Computed values

At the GGA-PBEsol level, the W2Cr(001) surface [Cmcm, No. 63] (8.7-Å-thick slab) shows a work function Φ of 4.92 eV. According to SevenNet-0 (machine-learned potential), Sc4CNO2 [I4/mmm] has an elastic stiffness constant C44 of 80.63 GPa, a Poisson's ratio (Voigt–Reuss–Hill average) of 0.284, an aggregate compressional wave velocity V_P of 8.489 km s⁻¹, a transverse acoustic velocity v_T in polycrystalline form of 4.663 km s⁻¹ and a Debye temperature from elastic wave velocities of 681.4 K. According to HSE, a neutral native Te interstitial (Te_i) in CdZn4Te5 [Cm, No. 8] (30-atom supercell) has a computed maximum bandgap in the neighbourhood of the Fermi energy of 1.700 eV and a computed gap between the highest occupied and lowest unoccupied levels of 1.700 eV. According to GW (G0W0 from r²SCAN), CdZnSeTe [R3m, No. 160] has a computed maximum bandgap in the neighbourhood of the Fermi energy of 0.671 eV and a computed gap between the highest occupied and lowest unoccupied levels of 0.671 eV. At the HSE level, a (11-20) film of LaScSe2 (about 12 Å thick (on the ordered crystal's own axes), with Lu for the outermost La) shows a work function Φ of 2.93 eV. According to DFT-LDA, a neutral Br vacancy (site 1 of 2) in Rb4AuBr3 [Cmmm] (32-atom cell, from the pure elements) (remark: doubtful: it includes the strain energy of another functional's geometry) has a ΔE_f of 4.60 eV. At the r²SCAN+D3(BJ) level, Ta2ZnBr6 [C2/m, No. 12] shows a formation enthalpy of -0.95 eV/atom. According to r²SCAN, a neutral Hg vacancy (site 1 of 2) in HgZn2S3 [R3] (24-atom cell, from the pure elements) has a ΔE_f of 2.87 eV. At the HSEsol level, the PbCdOCl2(010) surface [P21/c, No. 14] (18.1-Å-thick slab) shows a computed lowest direct bandgap of 4.425 eV. According to GGA-PBEsol, the NiCu3Al(11-20) surface [R3m, No. 160] (6.5-Å-thick slab) has a surface energy γ of 1.68 J/m². According to GGA-PBEsol, a neutral Au vacancy defect (Vac_Au) in Ti6PtAu [Pm-3, No. 200] (32-atom supercell, elemental reference states) has a ΔE_f of 4.44 eV. According to HSE, LaRh2P2 [P4/nmm, No. 129] has an electronic DOS in a window of about ±0.4 eV centered on the Fermi energy of 0.359 states/eV per atom. At the r²SCAN-L level, substitutional S on the N site (S_N) (next to 6 Ti) in Ti5Hf2C2N5 [P-1, No. 2] (1-in-10 replacement) (remark: doubtful: it includes the strain energy of another functional's geometry) shows a substitution energy E_sub of 2.03 eV. According to r²SCAN+SOC, MgSc4AgZn2 [R-3m, No. 166] has an electronic DOS in a window of about ±0.2 eV centered on the Fermi energy of 0.720 states/eV per atom. At the MACE-MPA-0 (machine-learned potential) level, Ta4Rh5In [P4/mmm] shows a compression modulus of 198 GPa. At the DFT-LDA level, Zr4TiC5 [I4/mmm, No. 139] shows an electronic DOS in a window of about ±0.2 eV centered on the Fermi energy of 0.150 states/eV per atom. According to HSE12s, substitutional Pb on the Sn site (Pb_Sn) (site 2 of 3) in La2Ni3IrSn4 [C222, No. 21] (1-in-12 replacement) has an electronic DOS in a window of about ±0.4 eV centered on the Fermi energy of 0.503 states/eV per atom. At the PET-OMAD-S (machine-learned potential) level, La2IrRhB2N2 [P-4m2, No. 115] shows a formation enthalpy of -1.05 eV/atom. At the DFT-LDA level, a neutral O vacancy (site 1 of 3) in a sheet of As2O3 (20-atom cell) shows an EA of 2.72 eV. According to vdW-DF-cx, Ti2GaN [P63/mmc, No. 194] has an electronic DOS in a window of about ±0.4 eV centered on the Fermi energy of 0.440 states/eV per atom. According to HISS, a neutral Ni vacancy in Li2NiO6I [R3] (40-atom cell) has a total magnetization of the cell of 0.000 μB and a largest local magnetic moment (spin contribution) of 0.531 μB. According to PET-MAD-S 1.6 (machine-learned potential), Pb8Te [I4/mmm, No. 139] has a formation enthalpy of 0.00 eV/atom. At the HSE level, Co5GaBC [Imm2, No. 44] (remark: doubtful: it relaxed to a cell whose proportions differ from the given one's by over 8%) shows a magnetic moment per atom of 0.84 μB per atom. According to HSE, substitutional Au on the Mg site (Au_Mg) in wolframite-type magnesium tungsten oxide [P2/c, No. 13] (1-in-4 replacement) (remark: doubtful) has a total magnetization of the cell of 0.252 μB and a largest local magnetic moment (spin contribution) of 0.160 μB.